Simulation summary

formula  symmetry  case  functional  remark  result
MgCuAl  Imma  at 15 GPa  hybrid DFT (HSE06)  -  density of states within about 0.2 eV of the Fermi energy 0.179 states/eV per atom
rhombohedral ordered Mg₀.₄Cd₀.₆Se  R3m, rhombohedral  -  DFT (r2SCAN)  -  ρ 4.662 g/cm³; nearest-neighbor distance averaged over all atoms 2.607 Å; unit-cell parameter a 4.287 Å; c 52.41 Å; mean Se-site bond distance (CN = 4) 2.625 Å
rhombohedral Ca₂Ni₃Pt  R3̄m, rhombohedral  -  r²SCAN-L  -  density of states within about 0.2 eV of the Fermi energy 0.857 states/eV per atom
trigonal ordered In₀.₅Ga₀.₅Te  P3m1, trigonal  (0001) biaxial strain, ε = -1.2%  r²SCAN+D3(BJ)  -  strain component in the direction normal to (0001) 0.802 %
MgHg3SeTe3  R3m  -0.8% biaxial strain in the (0001) plane  HISS  -  calculated minimum vertical band gap 0.487 eV; strain-induced change in total energy 1.097 meV atom⁻¹; average in-plane stress (tensile positive) -0.676 GPa
ScGa2AlN4  I-4  -  MACE-MPA-0 (machine-learned potential)  -  volume 12 Å³/atom
monoclinic CsH₄KN₂  Pm, monoclinic  -  DFT (r2SCAN)  -  lowest zone-centre optic mode frequency (negative when imaginary) -63.12 cm⁻¹; relative permittivity εr (electronic contribution, averaged over directions) 2.610; long-wavelength refractive index n∞ averaged over polarisation directions 1.616
orthorhombic CdMg₂Se₂Te  Cmc2₁, orthorhombic  -1% [100] uniaxial strain  DFT-PBEsol  -  lowest zone-centre optic mode frequency (negative when imaginary) 37.25 cm⁻¹; relative permittivity εr (electronic contribution, averaged over directions) 5.860; long-wavelength refractive index n∞ averaged over polarisation directions 2.421
Ag3Cu  P4/mmm  -  TPSS  -  density of states within about 0.2 eV of the Fermi energy 0.267 states/eV per atom; ⟨vF⟩ 11.77 10⁵ m/s
rhombohedral In₅Ni₆Sn  R32, rhombohedral  under +2.25% shear between [0001] and [11̄00]  hybrid DFT (HSE06)  -  calculated electronic band gap 0.0 eV
AgCd2AlTe4  I-42m  at 1.5 GPa  hybrid DFT (HSE06)  -  calculated electronic band gap 1.9 eV
rhombohedral PbSiSn₃  R3m, rhombohedral  -  SevenNet-l3i5 (machine-learned potential)  -  elastic tensor component C44 7.56 GPa; ν_VRH 0.382; longitudinal sound speed in the polycrystalline material 2.864 km/s; transverse elastic wave velocity in the polycrystal 1.252 km/s; ΘD (elastic) 129.4 K
tetragonal Cl₂F₂KMn  P4/mmm, tetragonal  -  PBEsol+U  -  magnetic moment 0.7 μ_B/atom
orthorhombic GeS₂  Fdd2, orthorhombic  -0.8% [010] uniaxial strain  PET-OMAD-S (machine-learned potential)  -  lowest zone-centre optic mode frequency (negative when imaginary) 42.72 cm⁻¹
rhombohedral HgSTe₄Zn₄  R3m, rhombohedral  -  Stillinger-Weber (force field)  -  elastic tensor component C44 20.51 GPa; ν_VRH 0.340; longitudinal sound speed in the polycrystalline material 3.819 km/s; transverse elastic wave velocity in the polycrystal 1.879 km/s; ΘD (elastic) 208.5 K
trigonal AgS₂Y  P3m1, trigonal  -  DFT-PBEsol  -  enthalpy of formation -1.4 eV/atom
tetragonal RhTa  P4/nmm, tetragonal  -  SCAN  -  volume 16 Å³/atom
monoclinic Ge₂P₃SbZn₂  C2, monoclinic  -  PET-OMat-S+D3(BJ) (machine-learned potential)  -  volume 22 Å³/atom
MgBe5S2Te4  P3m1  -3% uniaxial strain along [0001]  CHGNet 0.3.0+D3(BJ) (machine-learned potential)  without LO-TO splitting  highest optical phonon frequency at Γ 655 cm⁻¹
cubic Mn₃V  Pm3̄m, cubic  -  hybrid DFT (HSE06)  -  density of states within about 0.2 eV of the Fermi energy 0.657 states/eV per atom; ⟨vF⟩ 5.112 10⁵ m/s; elastic tensor component C11 237.6 GPa; elastic tensor component C12 294.1 GPa; elastic tensor component C44 109.5 GPa
tetragonal Po₂SSeZn₄  I4̄, tetragonal  +1% [110] uniaxial strain  PET-MAD-S 1.6 (machine-learned potential)  -  volume 26 Å³/atom
B2 CoGa  Pm3̄m, cubic  +2% [001] uniaxial strain  DFT-PBEsol  -  lowest zone-centre optic mode frequency (negative when imaginary) 239.7 cm⁻¹
Ti2CoAl3  R-3m  -  optB88-vdW  -  volume 15 Å³/atom
monoclinic In₄N₃P  Pm, monoclinic  -  hybrid DFT (HSE06)  -  volume 18 Å³/atom